First-principles data

We ran r2SCAN+U+rVV10 on Cs₃NaMn₂Cl₉ [P-3m1] and found that its magnetic moment per atom is 0.60 μB/atom.
When MnNi₆As [P4/mmm] is calculated with r²SCAN, the magnetic polarization J is 0.91 T and the spin polarization at the Fermi level is -28 %.
When Rb₂KMg₃H₉ [R-3m] is calculated with r²SCAN, the splitting of the top two valence bands is 0.49 eV.
We ran r²SCAN on TlS₂IO₈ [C2/m] and found that its formation energy from the elements is -1.07 eV/atom.
When Mg2PtIn8 [P4/mmm] is calculated with r²SCAN, the formation energy from the elements is -0.18 eV/atom.
When TiTa2B4 [Immm] is calculated with r²SCAN, the Bader volume averaged over Ti sites is 8.4 Å3, the Bader volume averaged over Ta sites is 12.9 Å3 and the Bader volume averaged over B sites is 9.1 Å3.
We ran r²SCAN on LaNiBi [F-43m] and found that its electron DOS effective mass is 3.1 mₑ, its NC (300 K) is 1.3e+20 cm^-3, its energy separation between the two lowest conduction bands is 1.66 eV, its hole effective mass is 0.36 mₑ, its mdh* is 0.93 mₑ and its effective valence band density of states (300 K) is 2.3e+19 cm^-3.
We ran r2SCAN shifted to the HSE06 gap on Hg₄As₂O₇ [Pnma] and found that its refractive index na at 589 nm is 2.24, its index of refraction for b-polarized light (589 nm) is 2.35 and its refractive index at 589 nm for light polarized along c is 2.19.